First-principles data

| Formula | Space group | Theory | Result |
|---|---|---|---|
| Ba2RhPtBi4 | Amm2 | r²SCAN+rVV10 | 5d-projected local density of states at the Fermi level per eV per barium atom 0.29; 4d-projected local density of states at the Fermi level per eV per rhodium atom 0.59; 5d-projected local density of states at the Fermi level per eV per platinum atom 0.27; 6s-projected local density of states at the Fermi level per eV per bismuth atom 0.035; 6p-projected local density of states at the Fermi level per eV per bismuth atom 0.40 |
| VFeZn | No. 107 | r2SCAN | 3d-projected local density of states at the Fermi level per eV per vanadium atom 0.63; 3d-projected local density of states at the Fermi level per eV per iron atom 1.23; 3d-projected local density of states at the Fermi level per eV per zinc atom 0.019 |
| La2Ni4InAs3 | P-4m2 | r2SCAN | 4p-projected local density of states at the Fermi level per eV per arsenic atom 0.29 |
| Ca3AgZn3 | No. 12 | r2SCAN | 3d-projected local density of states at the Fermi level per eV per calcium atom 0.69; 4d-projected local density of states at the Fermi level per eV per silver atom 0.033; 3d-projected local density of states at the Fermi level per eV per zinc atom 0.006 |
| Ti5Pd6Zn | No. 71 | r2SCAN | 3d-projected local density of states at the Fermi level per eV per titanium atom 1.27; 4d-projected local density of states at the Fermi level per eV per palladium atom 0.30; 3d-projected local density of states at the Fermi level per eV per zinc atom 0.010 |
| LaRh2In | No. 194 | r2SCAN | 5d-projected local density of states at the Fermi level per eV per lanthanum atom 0.65; 4f-projected local density of states at the Fermi level per eV per lanthanum atom 0.034; 4d-projected local density of states at the Fermi level per eV per rhodium atom 0.49; 5s-projected local density of states at the Fermi level per eV per indium atom 0.060; 5p-projected local density of states at the Fermi level per eV per indium atom 0.34 |
| Ba2YSnO6 | No. 225 | r2SCAN | 5d-projected local density of states at the Fermi level per eV per barium atom 0.046; 4d-projected local density of states at the Fermi level per eV per yttrium atom 0.016; 5s-projected local density of states at the Fermi level per eV per tin atom 0.00; 5p-projected local density of states at the Fermi level per eV per tin atom 0.010; 2p-projected local density of states at the Fermi level per eV per oxygen atom 0.82 |
| Sc3Co7B2 | No. 166 | r2SCAN | 3d-projected local density of states at the Fermi level per eV per scandium atom 0.27; 3d-projected local density of states at the Fermi level per eV per cobalt atom 0.56; 2p-projected local density of states at the Fermi level per eV per boron atom 0.12 |
| CaAu4In2Al | No. 166 | r2SCAN | 3d-projected local density of states at the Fermi level per eV per calcium atom 0.35; 5d-projected local density of states at the Fermi level per eV per gold atom 0.067; 5s-projected local density of states at the Fermi level per eV per indium atom 0.092; 5p-projected local density of states at the Fermi level per eV per indium atom 0.39; 3p-projected local density of states at the Fermi level per eV per aluminum atom 0.27 |
| Sr2Rh4SnBi3 | No. 115 | r2SCAN | 4d-projected local density of states at the Fermi level per eV per strontium atom 0.40; 4d-projected local density of states at the Fermi level per eV per rhodium atom 0.63; 5s-projected local density of states at the Fermi level per eV per tin atom 0.038; 5p-projected local density of states at the Fermi level per eV per tin atom 0.42; 6s-projected local density of states at the Fermi level per eV per bismuth atom 0.035; 6p-projected local density of states at the Fermi level per eV per bismuth atom 0.40 |
| LaRh2GaSn | No. 129 | r2SCAN | 5p-projected local density of states at the Fermi level per eV per tin atom 0.44 |
| SrMg8Al4 | No. 139 | r2SCAN | 4d-projected local density of states at the Fermi level per eV per strontium atom 0.57; 3p-projected local density of states at the Fermi level per eV per aluminum atom 0.41 |